Calculated properties

Crystal	Symmetry	System	Method	Remark	Result
Ta2NbWSe8	Pmm2	-	r2SCAN+rVV10	-	a 3.415 angstrom; b 12.99 angstrom; cell length c 5.935 angstrom
SrMg4Ge3	P4/mmm	neutral germanium vacancy defect (5-fold site), 32-atom supercell, referenced to the pure elements	vdW-DF-cx	doubtful: it includes the strain energy of another functional's geometry	E_f 1.7 eV